Simulation summary

| Crystal | Symmetry | System | Theory | Result |
|---|---|---|---|---|
| Mo2V2S5Te3 | P3m1 | Bi substituting for Te (site 1 of 3), 1 in 9 | r2SCAN | D(E) averaged from about 0.4 eV below to about 0.4 eV above EF 0.341 states/eV per atom; DOS spin polarization near EF -6.38 %; net μ_spin per cell 6.009 Bohr magnetons; max. atomic spin moment ms 1.137 Bohr magnetons |
| Ag3In4Sn | P3m1 | neutral Sn-on-Ag antisite (site 1 of 3), 32-atom cell | SOGGA11 | D(E) averaged from about 0.4 eV below to about 0.4 eV above EF 0.411 states/eV per atom |